According to SCAN, LiY<sub>2</sub>AuO<sub>2</sub>Te<sub>2</sub> (P-4m2) (uniaxial strain ε = +1.6% along [100]) has an energy relative to the unstrained cell of 1.891 meV/atom and a uniaxial stress, positive in tension of 1.916 GPa. According to spline MEAM (force field), silicon (Si) (Ia-3) (under biaxial strain of +0.5% in the (110) plane) has an energy relative to the unstrained cell of 1.127 meV/atom and a mean in-plane stress, positive in tension of 1.960 GPa.